Computed values

Calculations on lanthanum yttriate in P-3m1, trigonal (+3% biaxial strain in the (0001) plane, other dimensions held) with DFT-PBEsol yield a strain energy per atom of 27.03 meV per atom and an average in-plane stress (tensile positive) of 9.493 GPa.
Calculations on In4NPAs2 in Cm, monoclinic (+2.4% biaxial strain in the (001) plane) with PET-OMAD-S (machine-learned potential) yield a strain energy per atom of 8.315 meV per atom and an average in-plane stress (tensile positive) of 2.289 GPa.